Ba₂CoO₃ (barium cobalt oxide) in P-1, triclinic
functional: r2SCAN+U
calculated bandgap: 2.57 eV